At the r2SCAN level, Ba₂Pt₃CuSi₄ (space group P-4m2) shows an ε2 at 3 eV excluding the intraband (Drude) term of 6.1 and an ε2 at 5 eV excluding the intraband (Drude) term of 6.8.